Calculated properties

At the PBEsol level, NaPb₃ (Pm3̄m) shows a Poisson's ratio (Voigt–Reuss–Hill average) of 0.345, a vL (polycrystal) of 2.454 km s⁻¹, a transverse elastic wave velocity in the polycrystal of 1.193 km s⁻¹ and a Debye temperature from elastic wave velocities of 130.6 K.

According to PET-OMAD-S (machine-learned potential), 3C-carborundum (-3% uniaxial strain along [001]) has an elastic strain energy of 8.390 meV per atom and an axial stress under uniaxial loading (tensile positive) of -8.466 GPa.